Sr₆Au(CN₂)₂N₃ in P2₁2₁2, #18; r2SCAN meta-GGA; DOS effective mass md* of the conduction band: 1.2 m_e; conduction band effective density of states Nc at 300 K: 3.3e+19 cm⁻³; splitting between the lowest and second-lowest conduction bands: 0.00 eV; mh: 8.6 m_e; density-of-states mass md* for holes: 10 m_e; effective DOS Nv (T = 300 K): 8.1e+20 cm⁻³